compound, space group, case, method, Sb isomer shift relative to InSb [mm/s], e²qQ for Sb [mm/s], Sb-site V_zz [×10²¹ V/m²], quadrupole asymmetry parameter for antimony
Sr4SbNTe, Cmcm, 121Sb Mössbauer spectrum, r2SCAN+rVV10, 1.60, 3.09, -7.06, 0.12